Computed values

| Formula | Space group | Method | Result |
|---|---|---|---|
| NbO(PO4) | P4/n | DFT (r2SCAN) | electronic part of the relative permittivity (εel) 3.81; frequency of the softest optical mode at the Brillouin-zone center 71 1/cm; maximum phonon frequency ω_max at Γ (with NAC) 1227 1/cm |
| BiNbO4 | P-1 | DFT (r2SCAN) | electronic part of the relative permittivity (εel) 5.74; wavenumber of the softest optical phonon 48 1/cm; maximum phonon frequency ω_max at Γ (with NAC) 885 1/cm; largest principal refractive index 2.46; largest principal value of Z*(Nb) 8.03 e |
| Mg6SbPN2 | I4/mmm, tetragonal | DFT (r2SCAN) | electronic part of the relative permittivity (εel) 9.00; frequency of the softest optical mode at the Brillouin-zone center 76 1/cm; maximum phonon frequency ω_max at Γ (with NAC) 585 1/cm; mean polar phonon frequency 140 1/cm |
| AgSrP | P63/mmc, hexagonal | DFT (r2SCAN) | electronic part of the relative permittivity (εel) 11.00; frequency of the softest optical mode at the Brillouin-zone center 77 1/cm; maximum phonon frequency ω_max at Γ (with NAC) 275 1/cm |
| LaP3O9 | C2221, orthorhombic | DFT (r2SCAN) | electronic part of the relative permittivity (εel) 2.65; frequency of the softest optical mode at the Brillouin-zone center 37 1/cm; maximum phonon frequency ω_max at Γ (with NAC) 1353 1/cm |
| TlAsTe2 | P2/c, monoclinic | DFT (r2SCAN) | electronic part of the relative permittivity (εel) 25.24; frequency of the softest optical mode at the Brillouin-zone center -2 1/cm; maximum phonon frequency ω_max at Γ (with NAC) 182 1/cm |
| ReTe2 | F-43m, cubic | DFT (r2SCAN) | electronic part of the relative permittivity (εel) 19.30 |
| Hg2CaB6O12 | C2, monoclinic | hybrid DFT (HSE06) | electronic part of the relative permittivity (εel) 2.77 |
| α-CsPbI3 | Pm-3m | DFT (r2SCAN) | electronic part of the relative permittivity (εel) 5.39 |
| BaTaNbO6 | Pmc21 | DFT (r2SCAN) | electronic part of the relative permittivity (εel) 4.69; frequency of the softest optical mode at the Brillouin-zone center 52 1/cm; maximum phonon frequency ω_max at Γ (with NAC) 846 1/cm; mean polar phonon frequency 119 1/cm |
| cubic RbCdF3 | Pm-3m | DFT (r2SCAN) | electronic part of the relative permittivity (εel) 2.30; frequency of the softest optical mode at the Brillouin-zone center 69 1/cm; maximum phonon frequency ω_max at Γ (with NAC) 476 1/cm |
| NaMoO3F | Pc | hybrid DFT (HSE06) | electronic part of the relative permittivity (εel) 3.01; frequency of the softest optical mode at the Brillouin-zone center -49 1/cm; maximum phonon frequency ω_max at Γ (with NAC) 1025 1/cm |